DFT results

[r²SCAN] PrAgSn (P6₃mc): DOS(E_F) (with SOC) = 0.13 per eV per atom
[r²SCAN] Sc₄V₂In₃N₃ (C2/c): N(E_F) = 0.35 per eV per atom
[HSE06] La₃Ni₂RhSn₃ (P-62m): calculated energy band gap = 0.00 eV
[r²SCAN] Ta3Sn (Pm-3n): N(E_F) = 1.21 per eV per atom